Calculated properties

Compound, Case, Functional, Remark, Segregation energy relative to the same defect in bulk WSi₂ (negative = favourable) [eV]
diffusion of the interstitial O along the coincidence interface of tetragonal WSi2(110) with Ti-terminated TiN(111), "lattices matched 4:9 by surface cells, in-plane rotation 0.2°, TiN lattice strained to fit by 1.2% and 0.4%", r²SCAN, this method missed its lab check; an idealized interface, -4.03